Compound	Space group	Theory	Result
La₆Ir₂TeSe₃	C2/m, monoclinic	r2SCAN+rVV10	iridium electric field gradient (Vzz) 19.7 ×10²¹ V/m²; asymmetry parameter η of the Ir EFG tensor 0.71; abs(CQ) for Ir 389 MHz; highest NQR transition frequency for Ir 210 MHz
Mn2FeGa	Imm2	r2SCAN	energy above the ground-state hull 31 meV per atom; total DOS at the Fermi energy 0.32 per eV per atom; γ_bare 3.00 mJ/(mol K²)
Fr2CoCl5	I4mm	r2SCAN+U+rVV10	mean net atomic charge of Fr from Bader analysis 0.89 e; mean net atomic charge of Co from Bader analysis 1.27 e; mean net atomic charge of Cl from Bader analysis -0.61 e
SrP₈N₁₄	Cmcm, orthorhombic	r2SCAN	Fröhlich polaron coupling constant for holes 3.35; binding energy of the hole polaron 280 meV; polaron-renormalised hole mass 9.0 m_0